Calculated properties

formula, space group, case, functional, result, measured
La2 Li1 Nb1 O6, "P2_1/c, no. 14", -, HSE06, average volume per atom 12.9 Å3/atom, -
Cu15 Nb4 S20 Ta1, "R3m, no. 160", -, HSE06, calculated VBM–CBM gap 2.67 eV, -
Cd6 Cs2 S7, "P4_2nm, no. 102", -, r2SCAN+rVV10, ρ 4.80 g/cm³; signed distance to the hull of all other phases (positive above) 21 meV atom⁻¹; cohesive energy per atom 3.01 eV atom⁻¹, -
Au1 Hf1 In1 Pd1, "F-43m, no. 216", -, r2SCAN, formation energy per atom -0.59 eV atom⁻¹, -
anti-Ruddlesden-Popper Ca4Sb2O, I4/mmm, -, HSE06, calculated direct band gap 1.84 eV; bandgap calculated with spin–orbit coupling (SOC) 1.34 eV, -
Fe1 Hf1 N2, "P3m1, no. 156", -, r2SCAN, net magnetic moment μ 1.00 μB/atom, -
CaYSi2, Amm2, -, r2SCAN, incompressibility 74 GPa, -
Au1 K5 Se2, "I4/mcm, no. 140", -, r2SCAN+rVV10, ρ 3.77 g/cm³; signed distance to the hull of all other phases (positive above) 21 meV atom⁻¹; cohesive energy per atom 2.74 eV atom⁻¹; Fermi-level density of states 0.13 per eV per atom, -
Mg1 Se1 Si1 Sr4 Te2, "P6_3/mmc, no. 194", -, r2SCAN+rVV10, G 28 GPa; E 68 GPa, -
Ni2GeSi, P21/m, slab: large, r2SCAN, E_ads(H) − E_ads(Cl) (r2SCAN) 0.94 eV, -
Au1 Mo8 Na15 O32, "C2/m, no. 12", (010)-oriented surface, r2SCAN, specific surface energy 0.56 J/m2, -
Li3YPt2In2, R3m, -, PBEsol, net magnetic moment μ 0.00 μB/atom, -
B2 Ta3, "P4/mbm, no. 127", (310)-oriented surface, r2SCAN, specific surface energy 3.68 J/m2, -
Co3 Fe2 Si1, "P-3m1, no. 164", (10-12)-oriented surface, r2SCAN, vacuum work function 4.86 eV, -
Ba1 F6 Os1, "R-3, no. 148", "(11-20)-oriented surface, sites: 1", the study of adsorption in the RPA (on RPBE's orbitals and r2SCAN's structures), RPA adsorption energy of H 0.31 eV, -
Cs1 Nb1 Te3, "C222_1, no. 20", -, r2SCAN+rVV10, formation energy per atom -0.80 eV atom⁻¹, -
Ba4Au3Ge20, Pm-3n, -, r2SCAN+rVV10, G 31 GPa; E 82 GPa, "Young's modulus 70 GPa (298 K, resonant ultrasound spectroscopy)"
LaAsO4, I41/amd, -, HSE06, calculated direct band gap 6.19 eV; ρ 5.15 g/cm³; signed distance to the hull of all other phases (positive above) -169 meV atom⁻¹, -
AgPt3O4, Pm-3n, -, r2SCAN, formation energy per atom -0.45 eV atom⁻¹, -
C1 N2 Re5, "P6_3/mmc, no. 194", -, r2SCAN, formation energy per atom 0.03 eV atom⁻¹, -
γ′-Cu3Al, -, (001)-oriented surface, r2SCAN+rVV10, specific surface energy 1.71 J/m2, -
La2AgPO2, P3m1, -, r2SCAN, formation energy per atom -2.34 eV atom⁻¹, -
CeUSb2, Fd-3m, -, r2SCAN, average volume per atom 32.7 Å3/atom, -
Co1 Mg3 O4, "Pm-3m, no. 221", start: r²SCAN, spin-polarised G₀W₀@r2SCAN, energy of the lowest unoccupied d state above the CBM (G0W0 from r2SCAN) 0.00 eV, -